First-principles data

Q: What does MS2 give for γ-MoC [No. 187] (+1% (10-10) biaxial strain)?
A: The V/N is 10 Å³ per atom.

Task: estimate the DFT (LDA) result for Au1 O4 Sr2 [No. 139].
Answer: E_form -2.1 eV per atom

Task: estimate the DFT-PBEsol result for Ga2 Hf1 In3 Pd6 [No. 65].
Answer: V/N 16 Å³ per atom

Q: What does DFT-HSE06 give for Al1 Mo1 Ti1 Zn1 [No. 47] (constrained to the TiMoAuAl lattice)?
A: The calculated electronic band gap is 0.0 eV.

Task: estimate the DFT-r2SCAN result for Ti3VC2P2 [P3m1].
Answer: DOS within ~0.2 eV of E_F 0.456 states/eV per atom

Task: estimate the DFT-HSE06 result for Ga1 Ge2 In1 O7 [No. 74].
Answer: E_form -1.6 eV per atom

Q: What does optB88-vdW give for Cu3 S4 Sb1 [No. 215]?
A: The compression modulus is 67 GPa.

Q: What does PET-MAD-S 1.6 (machine-learned potential) give for Cd2 Pt3 [No. 164]?
A: The isotropic shear modulus μ (Hill approximation) is 46.32 GPa, the Young's modulus (Voigt–Reuss–Hill average) is 126.5 GPa, the elastic stiffness constant C11 is 204.4 GPa, the elastic stiffness constant C12 is 109.2 GPa, the elastic stiffness constant C13 is 134.3 GPa and the elastic stiffness constant C33 is 265.5 GPa.

Q: What does DFT-HSE06 give for Mg2 P2 Sr1 [No. 139]?
A: The calculated electronic band gap is 1.2 eV.

Task: estimate the rVV10 result for Hf1 S2 Sn1 Te2 [No. 156].
Answer: V/N 27 Å³ per atom

Task: estimate the DFT-PBEsol result for Cd4 Hg1 S1 Se4 [No. 160] (-0.8% (0001) biaxial strain) (remark: without LO-TO splitting).
Answer: highest optical phonon frequency at Γ 273 1/cm

Q: What does PET-OMat-S+D3(BJ) (machine-learned potential) give for Cu1 Rb1 Te1 [No. 194]?
A: The compression modulus is 32 GPa.

Q: What does SevenNet-0+D3(BJ) (machine-learned potential) give for Bi1 Cl6 Ga1 [No. 149]?
A: The isotropic shear modulus μ (Hill approximation) is 5.01 GPa, the Young's modulus (Voigt–Reuss–Hill average) is 13.19 GPa, the elastic stiffness constant C11 is 30.59 GPa, the elastic stiffness constant C12 is 15.89 GPa, the elastic stiffness constant C13 is 1.95 GPa and the elastic stiffness constant C33 is 17.36 GPa.

Task: estimate the DFT-PBEsol result for Ac1 As4 K2 La1 Li4 [No. 12] (remark: doubtful).
Answer: mean electronic dielectric constant ε_∞ 9.390 and n_∞ (orientational average) 3.064

Task: estimate the DFT-HSE06 result for Al1 In1 P1 Sb1 [No. 17].
Answer: frequency of the lowest Γ-point optical mode (negative values denote imaginary frequencies) 53.93 1/cm

Task: estimate the r²SCAN+D3(BJ)-ATM+SOC result for Ir1 Pt1 Ti4 [No. 123].
Answer: V/N 15 Å³ per atom

Q: What does DFT-HSE06 give for AgYSSe [R3m] (on the lattice of NaYSSe)?
A: The calculated lowest direct bandgap is 3.193 eV.

Task: estimate the DFT-PBEsol result for Cl2 H1 K1 [No. 15] (remark: without LO-TO splitting).
Answer: highest optical phonon frequency at Γ 1116 1/cm

Q: What does MACE-MPA-0 (machine-learned potential) give for Pb1 Se5 Sr4 [No. 87]?
A: The E_form is -1.8 eV per atom.

Q: What does DFT-PBEsol give for Hf1 O4 Sn1 [No. 31]?
A: The calculated lowest direct bandgap is 2.299 eV.

Task: estimate the DFT-r2SCAN result for As2 Cs1 Pb2 Rb1 [No. 12].
Answer: V/N 37 Å³ per atom

Task: estimate the DFT-r2SCAN result for Ag2 Ba1 S2 Si1 Te2 [No. 5] (+0.8% (001) biaxial strain).
Answer: V/N 28 Å³ per atom

Task: estimate the DFT-PBEsol result for ZnTiF6 [Fm-3m] (+3% biaxial strain in the (001) plane, other dimensions held).
Answer: E(ε) − E(0) 16.35 meV per atom and average in-plane stress (tensile positive) 5.319 GPa

Q: What does DFT-PBEsol give for In1 La1 Si2 [No. 164] (-4.5% (11-20) biaxial strain, out-of-plane dimension fixed)?
A: The frequency of the lowest Γ-point optical mode (negative values denote imaginary frequencies) is 68.26 1/cm.